Calculated properties

- TaTiSi2 (Pmc21), (010) face, 14.9 Å film: DFT-PBEsol WF 4.24 eV